First-principles data

[r2SCAN meta-GGA] Ag2 Cd1 Ge1 S2 Se2 (space group C2): ε∞ (r2SCAN) = 7.49
[r2SCAN meta-GGA] L12 TiAl3 (221) (space group Pm-3m): vacuum work function = 4.25 eV
[r2SCAN meta-GGA] DyCu3S3 (space group R-3): formation enthalpy = -1.02 eV per atom
[r2SCAN+rVV10] Bi1 O6 Sc1 Te1 (space group P-31c): effective mass of electrons = 0.57 mₑ
[r2SCAN+rVV10] LuNi (space group Pnma): elongation ratio of the Wulff shape = 1.04, equilibrium morphology flatness = 1.04, percentage area of the main crystallographic form in the equilibrium habit = 22 %, average surface energy γ_avg of the Wulff particle = 1.687 J m⁻², 5 nm particle formation energy = -0.212 eV per atom, degree of sphericity of the equilibrium crystal habit = 0.96
[HSE06 hybrid DFT] Bi2 S6 Sr5 Te2 (space group P-3m1): computed direct band gap = 1.60 eV
[r2SCAN meta-GGA] Cs3GaO3 (space group C2/m): density = 5.24 g/cm3, decomposition energy ΔEd (compound minus competing phases) = -84 meV atom⁻¹, E_coh = 3.60 eV per atom
[r2SCAN+rVV10] Th2S3-type Ti2O3 (space group Pnma): computed direct band gap = 0.37 eV